crystal  symmetry  system  functional  result
NbRu2Al  Fm-3m  -  WC  DOS near E$_F$ (about ±0.2 eV) 0.079 states/eV per atom
AlCTi$_2$ MAX phase  P6$_3$/mmc  -  BLYP  DOS near E$_F$ (about ±0.2 eV) 0.367 states/eV per atom
α-Sn  Fd-3m  -1% uniaxial strain along [111]  revPBE+SOC  DOS near E$_F$ (about ±0.2 eV) 0.062 states/eV per atom
Al$_2$NiRh  P4/mmm  -  DFT (PBEsol)  DOS near E$_F$ (about ±0.2 eV) 0.422 states/eV per atom; mean magnitude of the group velocity on the Fermi surface 4.586 10⁵ m/s; Hill shear modulus 85.50 GPa; modulus of elasticity (Hill average) 223.2 GPa; elastic stiffness coefficient c$_{11}$ 265.8 GPa; elastic stiffness coefficient c$_{12}$ 147.4 GPa
HfMo$_2$N$_4$Zr  P4/mmm  -  DFT (PBEsol)  DOS near E$_F$ (about ±0.2 eV) 0.637 states/eV per atom
TiMoC  R3m  on the lattice of TiTaC  DFT (PBE)  DOS near E$_F$ (about ±0.2 eV) 0.739 states/eV per atom; mean magnitude of the group velocity on the Fermi surface 2.454 10⁵ m/s
D022-Ga$_3$Ti  -  -  DFT (PBEsol)  DOS near E$_F$ (about ±0.2 eV) 0.356 states/eV per atom; mean magnitude of the group velocity on the Fermi surface 5.557 10⁵ m/s; Drude ħω_p (rms average over x, y and z) 4.666 eV; ab-plane unscreened plasma frequency 4.826 eV; intraband plasma frequency ω$_p$ (E ∥ c) 4.329 eV; orientationally averaged ρλ figure of merit 14.22 10⁻¹⁶ Ω m²
PtCu3  Pmmm  -  DFT (PBE)  DOS near E$_F$ (about ±0.2 eV) 0.349 states/eV per atom; mean magnitude of the group velocity on the Fermi surface 6.754 10⁵ m/s
TiZn3  Fm-3m  -  WC  DOS near E$_F$ (about ±0.2 eV) 0.469 states/eV per atom; mean magnitude of the group velocity on the Fermi surface 3.563 10⁵ m/s
rocksalt lanthanum monotelluride  -  1.5 GPa  DFT (PBE)  DOS near E$_F$ (about ±0.2 eV) 0.699 states/eV per atom; mean magnitude of the group velocity on the Fermi surface 6.373 10⁵ m/s; Drude ħω_p (rms average over x, y and z) 4.907 eV; orientationally averaged ρλ figure of merit 13.86 10⁻¹⁶ Ω m²
rock-salt LaSe  Fm-3m  +1.5% biaxial strain in the (001) plane  DFT (PBEsol)  DOS near E$_F$ (about ±0.2 eV) 0.622 states/eV per atom; mean magnitude of the group velocity on the Fermi surface 6.581 10⁵ m/s; Drude ħω_p (rms average over x, y and z) 5.359 eV; ab-plane unscreened plasma frequency 5.293 eV; intraband plasma frequency ω$_p$ (E ∥ c) 5.487 eV; orientationally averaged ρλ figure of merit 12.06 10⁻¹⁶ Ω m²
Co$_2$Si$_2$Zr  I4/mmm  -  r2SCAN+rVV10  DOS near E$_F$ (about ±0.2 eV) 0.433 states/eV per atom